Computed values

DD-PBE0 predicts that O-vacancy defect in a-In-Ga-Zn-O of metal composition In:Ga:Zn = 1:2:1 (atomic) (Δμ = 0 relative to ½O₂, EF = CBM, sample 8 with 171 atoms) (remark: a learned potential made the glass; not checked against measurements; corrected for the glass's own relaxation) has a sum of the lowest formation energy and the long-range migration barrier, charge +2 of 4.98 eV.
r²SCAN gives interstitial H in amorphous In-Ga-Zn oxide (In:Ga:Zn = 1:1:4) (156-atom sample no. 5, Fermi level at the conduction band minimum, against ½H2) (remark: a learned potential made the glass; the activation energy is too high, to judge by measurements) a sum of the lowest formation energy and the long-range migration barrier, charge +1 of 0.24 eV.
HSE06 predicts that O-vacancy defect in a-In-Ga-Zn-O of metal composition In:Ga:Zn = 4:1:1 (atomic) (Δμ = 0 relative to ½O₂, EF = CBM, sample 5 with 174 atoms) (remark: a learned potential made the glass; not checked against measurements; the highest saddle's energy is only estimated; a lower path may be missing) has a sum of the lowest formation energy and the long-range migration barrier, charge +2 of 3.25 eV.
HISS gives hydrogen interstitial defect in amorphous In-Ga-Zn oxide of metal composition In:Ga:Zn = 1:4:1 (mean over samples, Fermi level at the conduction band minimum, against ½H₂) (remark: a learned potential made the glass; the activation energy is too high, to judge by measurements) a sum of the lowest formation energy and the long-range migration barrier, charge +1 of 1.17 eV.
HSE06 predicts that oxygen vacancy (V_O) in amorphous indium gallium oxide with In:Ga = 3:1 (Δμ = 0 relative to ½O₂, EF = CBM, sample 1 with 180 atoms) (remark: a learned potential made the glass; not checked against measurements) has a sum of the lowest formation energy and the long-range migration barrier, charge +2 of 2.69 eV.
HSE06 gives hydrogen interstitial defect in amorphous In-Ga-Zn oxide of metal composition In:Ga:Zn = 10:1:1 (Δμ = 0 relative to ½H₂, EF = CBM, sample 5 with 177 atoms) (remark: a learned potential made the glass; the activation energy is too high, to judge by measurements) a sum of the lowest formation energy and the long-range migration barrier, charge +1 of -0.27 eV.
HISS gives hydrogen interstitial defect in amorphous In-Ga-Zn oxide of metal composition In:Ga:Zn = 1:1:2 (Δμ = 0 relative to ½H₂, EF = CBM, sample 6 with 162 atoms) (remark: a learned potential made the glass; the activation energy is too high, to judge by measurements) a sum of the lowest formation energy and the long-range migration barrier, charge +1 of 0.59 eV.
DD-PBE0 gives interstitial H in amorphous In-Ga oxide (In:Ga = 1:1) (180-atom sample no. 3, Fermi level at the conduction band minimum, against ½H2) (remark: a learned potential made the glass; the activation energy is too high, to judge by measurements) a sum of the lowest formation energy and the long-range migration barrier, charge +1 of 0.79 eV.
r²SCAN predicts that O-vacancy defect in a-In-Ga-Zn-O of metal composition In:Ga:Zn = 2:1:3 (atomic) (Δμ = 0 relative to ½O₂, EF = CBM, sample 6 with 162 atoms) (remark: a learned potential made the glass; not checked against measurements) has a sum of the lowest formation energy and the long-range migration barrier, charge +2 of 2.78 eV.
HSE06 gives O-vacancy defect in a-In-Ga-Zn-O of metal composition In:Ga:Zn = 2:1:2 (atomic) (Δμ = 0 relative to ½O₂, EF = CBM, sample 5 with 161 atoms) (remark: a learned potential made the glass; not checked against measurements; corrected for the glass's own relaxation) a sum of the lowest formation energy and the long-range migration barrier, charge +2 of 3.20 eV.
DD-PBE0 gives oxygen vacancy (V_O) in amorphous gallium zinc oxide with Ga:Zn = 1:2 (Δμ = 0 relative to ½O₂, EF = CBM, sample 5 with 156 atoms) (remark: a learned potential made the glass; not checked against measurements) a sum of the lowest formation energy and the long-range migration barrier, charge +2 of 5.97 eV.
DD-PBE0 gives vacant O site in amorphous InGaZnO₄ (3 K/ps quench) (Δμ = 0 relative to ½O₂, EF = CBM, sample 1 with 168 atoms) (remark: a learned potential made the glass; not checked against measurements; the highest saddle's energy is only estimated) a sum of the lowest formation energy and the long-range migration barrier, charge +2 of 4.55 eV.
r²SCAN gives interstitial H in amorphous In-Zn oxide (In:Zn = 1:3) (153-atom sample no. 2, Fermi level at the conduction band minimum, against ½H2) (remark: a learned potential made the glass; the activation energy is too high, to judge by measurements) a sum of the lowest formation energy and the long-range migration barrier, charge +1 of -0.09 eV.
r²SCAN gives an O vacancy in amorphous In-Ga-Zn oxide (In:Ga:Zn = 3:2:1) (174-atom sample no. 4, Fermi level at the conduction band minimum, against ½O2) (remark: a learned potential made the glass; not checked against measurements; corrected for the glass's own relaxation; a lower path may be missing) a sum of the lowest formation energy and the long-range migration barrier, charge +2 of 3.07 eV.
r²SCAN predicts that O-vacancy defect in a-In-Ga-Zn-O of metal composition In:Ga:Zn = 5:1:3 (atomic) (Δμ = 0 relative to ½O₂, EF = CBM, sample 3 with 168 atoms) (remark: a learned potential made the glass; not checked against measurements) has a sum of the lowest formation energy and the long-range migration barrier, charge +2 of 2.90 eV.
HISS gives an O vacancy in amorphous In-Ga-Zn oxide (In:Ga:Zn = 3:1:2) (168-atom sample no. 6, Fermi level at the conduction band minimum, against ½O2) (remark: a learned potential made the glass; not checked against measurements; the highest saddle's energy is only estimated; corrected for the glass's own relaxation; a lower path may be missing) a sum of the lowest formation energy and the long-range migration barrier, charge +2 of 4.14 eV.
HISS gives O-vacancy defect in a-In-Ga-Zn-O of metal composition In:Ga:Zn = 2:3:1 (atomic) (Δμ = 0 relative to ½O₂, EF = CBM, sample 8 with 174 atoms) (remark: a learned potential made the glass; not checked against measurements; the highest saddle's energy is only estimated; corrected for the glass's own relaxation) a sum of the lowest formation energy and the long-range migration barrier, charge +2 of 4.24 eV.
HISS gives interstitial H in amorphous In-Ga-O with an In/Ga atomic ratio of 1/5 (Δμ = 0 relative to ½H₂, EF = CBM, sample 5 with 180 atoms) (remark: a learned potential made the glass; the activation energy is too high, to judge by measurements) a sum of the lowest formation energy and the long-range migration barrier, charge +1 of 1.34 eV.
r²SCAN predicts that an O vacancy in amorphous In-Ga-Zn oxide (In:Ga:Zn = 1:3:6) (154-atom sample no. 1, Fermi level at the conduction band minimum, against ½O2) (remark: a learned potential made the glass; not checked against measurements) has a sum of the lowest formation energy and the long-range migration barrier, charge +2 of 4.20 eV.
HSE06 gives oxygen vacancy (V_O) in amorphous indium gallium oxide with In:Ga = 2:1 (mean over samples, Fermi level at the conduction band minimum, against ½O₂) (remark: a learned potential made the glass; not checked against measurements) a sum of the lowest formation energy and the long-range migration barrier, charge +2 of 2.65 eV.
r²SCAN predicts that O-vacancy defect in a-In-Ga-Zn-O of metal composition In:Ga:Zn = 3:1:1 (atomic) (Δμ = 0 relative to ½O₂, EF = CBM, sample 1 with 168 atoms) (remark: a learned potential made the glass; not checked against measurements) has a sum of the lowest formation energy and the long-range migration barrier, charge +2 of 2.90 eV.
DD-PBE0 predicts that interstitial H in amorphous Ga2O3 (180-atom sample no. 7, Fermi level at the conduction band minimum, against ½H2) (remark: a learned potential made the glass; the activation energy is too high, to judge by measurements) has a sum of the lowest formation energy and the long-range migration barrier, charge +1 of 1.62 eV.
HSE06 (relaxed in HSE06) predicts that interstitial H in amorphous In-Ga-Zn oxide (In:Ga:Zn = 4:2:3) (168-atom sample no. 1, Fermi level at the conduction band minimum, against ½H2) (remark: a learned potential made the glass; the activation energy is too high, to judge by measurements) has a sum of the lowest formation energy and the long-range migration barrier, charge +1 of 0.35 eV.
r²SCAN predicts that oxygen vacancy (V_O) in amorphous gallium zinc oxide with Ga:Zn = 1:1 (Δμ = 0 relative to ½O₂, EF = CBM, sample 1 with 162 atoms) (remark: a learned potential made the glass; not checked against measurements) has a sum of the lowest formation energy and the long-range migration barrier, charge +2 of 4.54 eV.